Calculated properties

According to HSE, a substitutional nitrogen impurity (N_O) in an amorphous oxide of In and Zn in the atomic ratio 1:3 (at an O site originally bonded to Zn at 1.95 Å, Zn at 2.00 Å, Zn at 2.03 Å, In at 2.05 Å) (remark: a learned potential made the glass; not checked against measurements, and a related check on crystals missed; one site in one model) has a V_O filling energy per ½N₂ (charge 0 vacant, -1 occupied, ε_F at the CBM, negative if energy is released) of 0.79 eV and a V_O filling energy per ½N₂ (charge +2 vacant, -1 occupied, ε_F at the CBM, negative if energy is released) of 0.35 eV.
According to HSE06 (relaxed in HSE06), a substitutional chlorine impurity (Cl_O) in an amorphous oxide of Ga and Zn in the atomic ratio 1:5 (at an O site originally bonded to Ga at 1.82 Å, Ga at 1.84 Å, Zn at 1.98 Å) (remark: a learned potential made the glass; not checked against measurements; one site in one model) has a V_O filling energy per ½Cl₂ (charge 0 vacant, +1 occupied, ε_F at the CBM, negative if energy is released) of -1.57 eV and a V_O filling energy per ½Cl₂ (charge +2 vacant, +1 occupied, ε_F at the CBM, negative if energy is released) of -1.87 eV.
According to HSE06 (relaxed in HSE06), N occupying the oxygen site in amorphous 1:2:1 In-Ga-Zn oxide (at an O site originally bonded to Zn at 1.93 Å, Zn at 1.94 Å, Zn at 2.01 Å, Ga at 2.02 Å) (remark: a learned potential made the glass; not checked against measurements, and a related check on crystals missed; one site in one model) has a V_O filling energy per ½N₂ (charge 0 vacant, -1 occupied, ε_F at the CBM, negative if energy is released) of 0.66 eV and a V_O filling energy per ½N₂ (charge +2 vacant, -1 occupied, ε_F at the CBM, negative if energy is released) of 0.81 eV.
According to HISS, Cl occupying the oxygen site in amorphous 3:2:1 In-Ga-Zn oxide (mean over sites) (remark: a learned potential made the glass; not checked against measurements) has a V_O filling energy per ½Cl₂ (charge 0 vacant, +1 occupied, ε_F at the CBM, negative if energy is released) of -2.01 eV and a V_O filling energy per ½Cl₂ (charge +2 vacant, +1 occupied, ε_F at the CBM, negative if energy is released) of -2.46 eV.
At the HSE level, Cl on O's site in amorphous InGaZnO4 (at an O site originally bonded to Ga at 1.82 Å, Zn at 2.01 Å, In at 2.11 Å) (remark: a learned potential made the glass; not checked against measurements; one site in one model) shows a V_O filling energy per ½Cl₂ (charge 0 vacant, +1 occupied, ε_F at the CBM, negative if energy is released) of -1.56 eV and a V_O filling energy per ½Cl₂ (charge +2 vacant, +1 occupied, ε_F at the CBM, negative if energy is released) of -2.02 eV.
According to HISS, N on O's site in amorphous In-Ga oxide (In:Ga = 3:1) (at an O site originally bonded to In at 2.06 Å, In at 2.07 Å, In at 2.10 Å) (remark: a learned potential made the glass; not checked against measurements, and a related check on crystals missed; one site in one model) has a V_O filling energy per ½N₂ (charge 0 vacant, -1 occupied, ε_F at the CBM, negative if energy is released) of 1.06 eV and a V_O filling energy per ½N₂ (charge +2 vacant, -1 occupied, ε_F at the CBM, negative if energy is released) of 1.14 eV.
According to DD-PBE0, F on O's site in amorphous Ga-Zn oxide (Ga:Zn = 5:1) (at an O site originally bonded to Ga at 1.83 Å, Ga at 1.86 Å, Ga at 1.93 Å) (remark: a learned potential made the glass; not checked against measurements; one site in one model) has a V_O filling energy per ½F₂ (charge 0 vacant, +1 occupied, ε_F at the CBM, negative if energy is released) of -3.03 eV and a V_O filling energy per ½F₂ (charge +2 vacant, +1 occupied, ε_F at the CBM, negative if energy is released) of -6.26 eV.
According to r²SCAN, F_O in a-Ga₂O₃ (at an O site originally bonded to Ga at 1.79 Å, Ga at 1.86 Å, Ga at 1.98 Å) (remark: a learned potential made the glass; not checked against measurements; one site in one model) has a V_O filling energy per ½F₂ (charge 0 vacant, +1 occupied, ε_F at the CBM, negative if energy is released) of -3.61 eV and a V_O filling energy per ½F₂ (charge +2 vacant, +1 occupied, ε_F at the CBM, negative if energy is released) of -5.87 eV.
At the HSE06 (relaxed in HSE06) level, N occupying the oxygen site in amorphous 10:1:1 In-Ga-Zn oxide (at an O site originally bonded to Zn at 1.97 Å, In at 2.13 Å, Ga at 2.15 Å, In at 2.21 Å) (remark: a learned potential made the glass; not checked against measurements, and a related check on crystals missed; one site in one model) shows a V_O filling energy per ½N₂ (charge +2 vacant, -1 occupied, ε_F at the CBM, negative if energy is released) of 2.09 eV.
According to HSE, F on O's site in amorphous In-Ga-Zn oxide (In:Ga:Zn = 3:1:1) (at an O site originally bonded to Ga at 2.00 Å, In at 2.19 Å, In at 2.32 Å, In at 2.34 Å) (remark: a learned potential made the glass; not checked against measurements; one site in one model) has a V_O filling energy per ½F₂ (charge 0 vacant, +1 occupied, ε_F at the CBM, negative if energy is released) of -5.45 eV and a V_O filling energy per ½F₂ (charge +2 vacant, +1 occupied, ε_F at the CBM, negative if energy is released) of -4.70 eV.
According to HSE06 (relaxed in HSE06), a substitutional fluorine impurity (F_O) in an amorphous oxide of In and Ga in the atomic ratio 1:1 (at an O site originally bonded to Ga at 1.85 Å, Ga at 1.88 Å, Ga at 2.04 Å) (remark: a learned potential made the glass; not checked against measurements; one site in one model; includes a lasting rearrangement of the glass) has a V_O filling energy per ½F₂ (charge 0 vacant, +1 occupied, ε_F at the CBM, negative if energy is released) of -4.70 eV and a V_O filling energy per ½F₂ (charge +2 vacant, +1 occupied, ε_F at the CBM, negative if energy is released) of -4.53 eV.
According to DD-PBE0, N occupying the oxygen site in amorphous 1:1:2 In-Ga-Zn oxide (at an O site originally bonded to Ga at 1.92 Å, Zn at 1.94 Å, Zn at 2.03 Å, In at 2.20 Å) (remark: a learned potential made the glass; not checked against measurements, and a related check on crystals missed; one site in one model) has a V_O filling energy per ½N₂ (charge 0 vacant, -1 occupied, ε_F at the CBM, negative if energy is released) of -0.48 eV and a V_O filling energy per ½N₂ (charge +2 vacant, -1 occupied, ε_F at the CBM, negative if energy is released) of -1.26 eV.